rev-vdW-DF2 predicts that the reaction Mo((CH3)3CN)2Cl2* → Mo((CH3)3CN)2Cl* + Cl* on Mo(110) (remark: it probably has a faster way to split; an earlier saddle may be higher) has a stretched Mo-Cl bond length in the TS geometry (bond breaking) of 3.83 angstrom, a ν_imag of the transition state (magnitude, slab frozen) of 37 cm-1, a transition-state net Bader charge of the adsorbate of -2.32 e and a ΔZPE‡ (forward) of -0.05 eV. rev-vdW-DF2 gives MoNCl₄* decomposition to MoNCl₃* + Cl* over Mo/N-terminated β-Mo₂N(001) a stretched Mo-Cl bond length in the TS geometry (bond breaking) of 3.26 angstrom, a ν_imag of the transition state (magnitude, slab frozen) of 107 cm-1, a transition-state net Bader charge of the adsorbate of -2.41 e and a ΔZPE‡ (forward) of -0.01 eV. rev-vdW-DF2 predicts that the reaction MoOCl4* + Si* → MoOCl3* + SiCl* on Si-terminated tetragonal MoSi2(112) precovered with 16.9 Si per nm² (1.24 nm² cell) (remark: the layer has a lower arrangement that the search missed; the barrier may be too high, as the path starts above the reactants' lowest state; the surface itself rearranges; the layer rearranges into a lower form than its reference; the barrier may be too low, as DFT didn't follow the whole path; DFT didn't follow the whole path) has a stretched Mo-Cl bond length in the TS geometry (bond breaking) of 2.48 angstrom, a Cl-Si bond length in the transition state (forming bond) of 3.57 angstrom, a ν_imag of the transition state (magnitude, slab frozen) of 75 cm-1, a transition-state net Bader charge of the adsorbate of -1.17 e and a ΔZPE‡ (forward) of -0.01 eV.